## inverse spinel magnesium orthotitanate (Imma)
hybrid DFT (HSE06) results
theoretical VBM–CBM gap: 4.36 eV